Simulation summary

| Compound | Symmetry | Case | Functional | Result |
|---|---|---|---|---|
| ZnTiN₂ | I4̄2d, no. 122 | at 300 K | r²SCAN | frequency at 50% cumulative lattice thermal conductivity for 100 nm grains 96 cm^-1; frequency at 90% cumulative lattice thermal conductivity for 100 nm grains 216 cm^-1 |
| NiGeTaO₆ | P4₂nm, no. 102 | - | r2SCAN+U and HSE06 | C11 263 GPa; C12 167 GPa; C13 160 GPa; C33 410 GPa; C44 106 GPa; C66 183 GPa |
| MgZn₂F₆ | P4₂/mnm, no. 136 | - | r²SCAN | ΔHf -3.00 eV per atom |
| Zn₂P₂S₆ | C2/m, no. 12 | electrons in the conduction band | r2SCAN with spin–orbit coupling | (PF/τ)_max (300 K, abs(S) ≥ 100 μV/K) 2.8 ×10¹⁰ W/(m K² s) |